DFT results

r2SCAN+U gives BaNi(PO₄)₂ (#147) a hull distance of 119 meV per atom and a density ρ of 4.35 g/cm³.
r2SCAN meta-GGA gives Sr2PtAgAl4 (Amm2) an interband ε2 at 3 eV of 11 and an interband ε2 at 5 eV of 4.7.